{"compound": "Tl2MgSnS4", "space_group": "I-42m, No. 121", "method": "r²SCAN", "magnetization M [μB per atom]": 0.00}
{"compound": "Ti3TaCo8", "space_group": "R3m", "method": "r²SCAN", "magnetization M [μB per atom]": 0.72}
{"compound": "FeCo4Ni4", "space_group": "I4/mmm, No. 139", "method": "r²SCAN", "magnetization M [μB per atom]": 1.42}
{"compound": "Fe4AlGe", "space_group": "P3m1", "method": "r²SCAN", "magnetization M [μB per atom]": 1.57}
{"compound": "PrZnGa3", "space_group": "I4mm, No. 107", "method": "r²SCAN", "remark": "4f moments left out", "magnetization M [μB per atom]": 0.00}
{"compound": "Li2Mg2Si5O13", "space_group": "P-1", "method": "r²SCAN", "magnetization M [μB per atom]": 0.00}
{"compound": "Tm3Pd4Ge4", "space_group": "Immm, No. 71", "method": "r²SCAN", "remark": "4f moments left out", "magnetization M [μB per atom]": 0.00}
{"compound": "wurtz-kesterite Li2ZnSnS4", "method": "r2SCAN+rVV10", "magnetization M [μB per atom]": 0.00}
{"compound": "GdTb(PO4)2", "space_group": "I-4m2, No. 119", "method": "HSE06", "remark": "4f moments left out; the magnetic order is undecided", "magnetization M [μB per atom]": 0.58}
{"compound": "BaMg2O3", "space_group": "Cmc21, No. 36", "method": "r²SCAN", "magnetization M [μB per atom]": 0.00}
{"compound": "Lu2MoO6", "space_group": "C2/c", "method": "HSE06", "magnetization M [μB per atom]": 0.00}
{"compound": "Na3NbO4", "space_group": "C2/m, No. 12", "method": "HSE06", "magnetization M [μB per atom]": 0.00}
{"compound": "wurtsalt ZnZrN2", "space_group": "P3m1, No. 156", "method": "r2SCAN+rVV10", "magnetization M [μB per atom]": 0.00}
{"compound": "Cu6TaNbS8", "space_group": "P-4m2, No. 115", "method": "r²SCAN", "magnetization M [μB per atom]": 0.00}
{"compound": "Sr3Cu4Ge4", "space_group": "Immm, No. 71", "method": "r²SCAN", "magnetization M [μB per atom]": 0.00}
{"compound": "Ca3Al4Si6", "space_group": "P-3m1, No. 164", "method": "r²SCAN", "magnetization M [μB per atom]": 0.00}